## Al2NiRu in P4/mmm, +1% equibiaxial strain in (110)
GGA-PBEsol results
lattice strain perpendicular to the (110) planes: -0.595 %

## ordered PdGe0.5Si0.5 in C222
SevenNet-l3i5 (machine-learned potential) results
remark: doubtful: it relaxed to a cell whose proportions differ from the given one's by over 8%
volume: 15.7 A^3/atom

## CaMnO2 in C2/m, -2.4% equibiaxial strain in (001)
GGA-PBE results
volume: 12.1 A^3/atom

## zinc-blende HgSe in F-43m, +4.5% biaxial strain in the (001) plane
vdW-DF-cx results
elastic strain energy: 9.848 meV/atom
avg. in-plane stress (+ = tension): 1.233 GPa